Simulation summary

r²SCAN+U+V (U and V by linear response) predicts that Cl₆Li₂V (space group R-3, #148) (element: V) has a largest moment of an atom by r2SCAN+U+V of 1.09 μB.